DFT results

hexagonal FeCo4Ni (P6/mmm, No. 191) (fixed FeCo4Pt cell) was studied in HISS, where its theoretical band gap equals 0.00 eV.

tetragonal Ba6Bi3N2 (I4/mmm, No. 139) (-1% strain applied along the [110] axis) was studied in DFT-PBEsol, where its theoretical band gap equals 0.00 eV.

Within HSE06+D3(BJ), Sc3SbSTe5 (R3m) is found to have a theoretical band gap of 0.66 eV.

monoclinic Sn2Ta2O7 (C2/m, No. 12) was studied in revTPSS, where its theoretical band gap equals 1.77 eV.

Within hybrid DFT (HSE06), orthorhombic TiMoRuIr5 (Pmm2, No. 25) is found to have a theoretical band gap of 0.00 eV.

orthorhombic ordered Sn0.5Ge0.5Se (Pmc2_1, No. 26) was studied in rev-vdW-DF2, where its theoretical band gap equals 0.59 eV.

cubic RbPbRhF6 (F-43m, No. 216) was studied in HSEsol, where its theoretical band gap equals 3.89 eV.

Cu2SnGeO6 (Pmm2) (-1% biaxial strain in the (001) plane) was studied in OFR2, where its theoretical band gap equals 0.00 eV.

orthorhombic copper zinc germanium selenide (Fmm2, No. 42) was studied in DFT-PBEsol, where its theoretical band gap equals 0.00 eV. In experiments on Cu2ZnGeSe4 (tetragonal), the band gap is 1.63 eV.

PdHF6 (C2/m) (+1.5% biaxial strain in the (001) plane, other dimensions held) was studied in optB88-vdW, where its theoretical band gap equals 0.00 eV.

orthorhombic ordered YGa2Sc0.5Al0.5N4 (Amm2, No. 38) (ε = -3% along [001], all other strain components zero) was studied in AM05, where its theoretical band gap equals 1.55 eV.

monoclinic CsK2Ag3C6 (C2/m, No. 12) was studied in HSE12, where its theoretical band gap equals 3.93 eV.

8H-zinc sulfide (initialized in the P63mc phase) was studied in evGW@r²SCAN, where its theoretical band gap equals 3.86 eV. Experimentally, it has a band gap of 3.83 eV (8H).

BaLaO6I (P312) (on the lattice of BaLuO6I) was studied in hybrid DFT (HSE06), where its theoretical band gap equals 4.07 eV.

Within PBE0, rock-salt YN (Fm-3m) (+2% uniaxial strain along [001], other dimensions held) is found to have a theoretical band gap of 1.75 eV. When unstrained YN (Fm-3m) is measured, the band gap is 1.5 eV.

monoclinic V3HfSSe7 (Cm, No. 8) was studied in hybrid DFT (HSE06), where its theoretical band gap equals 0.00 eV.

Within rMGGAC, trigonal ordered ZrS1.25Se0.5Te0.25 (P3m1, No. 156) (pressure: 8 GPa) is found to have a theoretical band gap of 0.00 eV.

rhombohedral LaSn2BiO6 (R-3, No. 148) (+1% strain applied along the [11-20] axis) was studied in optB88-vdW, where its theoretical band gap equals 1.08 eV.

orthorhombic ordered In0.875Al0.125Sb (Amm2, No. 38) (ε = -3% along [010], all other strain components zero) was studied in DFT (r2SCAN), where its theoretical band gap equals 0.30 eV.

Within DFT (r2SCAN), hexagonal gadolinium fluoride (P6_3/m, No. 176) is found to have a theoretical band gap of 6.36 eV. When GdF3 (Pnma) is measured, the band gap is 11.0 eV (film).

rhombohedral C5N4 (R3c, No. 161) was studied in r²SCAN+D4, where its theoretical band gap equals 6.15 eV.

orthorhombic BaGa4O7 (Pmn2_1, No. 31) (+1% biaxial (001) strain at constant perpendicular cell length) was studied in hybrid DFT (HSE06), where its theoretical band gap equals 4.63 eV.

Within hybrid DFT (HSE06), orthorhombic MgScPt4Ge2 (Amm2, No. 38) is found to have a theoretical band gap of 0.00 eV.

rhombohedral KRhF6 (R-3, No. 148) was studied in hybrid DFT (HSE06) (remark: doubtful: the cells may differ in a second way, such as a distortion that only some of them made, so their differences needn't come from the stated change), where its theoretical band gap equals 1.85 eV.

tetragonal CoRh2Pd2 (I4/mmm, No. 139) was studied in DFT-PBEsol, where its theoretical band gap equals 0.00 eV.

Within DFT (r2SCAN), orthorhombic PtCuPO2 (Cmc2_1, No. 36) is found to have a theoretical band gap of 0.00 eV.

tetragonal CsRbNbCl4Br2 (I-4m2, No. 119) (+1.5% strain applied along the [001] axis) was studied in DFT (LDA), where its theoretical band gap equals 0.00 eV.

Within DFT (r2SCAN), tetragonal YOs2Ge2 (I4/mmm, No. 139) is found to have a theoretical band gap of 0.00 eV.

Within PBEsol+SOC, CuMnS2 (P63/mmc) is found to have a theoretical band gap of 0.00 eV.

Within TASK, Nb3Si5C8 (P3m1) (at 6 GPa) is found to have a theoretical band gap of 0.00 eV.

trigonal BaPbAu2As2 (P-3m1, No. 164) (fixed BaCaAu2As2 cell) was studied in HSE12s, where its theoretical band gap equals 0.00 eV.

Within DD-r²SCANH, tetragonal Hf2Ni2AlAs (I-42d, No. 122) (ε = +2% along [001], all other strain components zero) is found to have a theoretical band gap of 0.81 eV.